Computed values

Crystal & Symmetry & Method & Result \\
\hline
Ca4SiSb & P4/mmm & DFT-r2SCAN & states at the Fermi level per eV per atom of its element (Ca 3d) 0.54; states at the Fermi level per eV per atom of its element (Si 3p) 0.072; states at the Fermi level per eV per atom of its element (Sb 5s) 0.006; states at the Fermi level per eV per atom of its element (Sb 5p) 0.021 \\
Ti3RhPd2 & Pmmm & DFT-r2SCAN & states at the Fermi level per eV per atom of its element (Ti 3d) 1.23; states at the Fermi level per eV per atom of its element (Rh 4d) 0.33; states at the Fermi level per eV per atom of its element (Pd 4d) 0.23 \\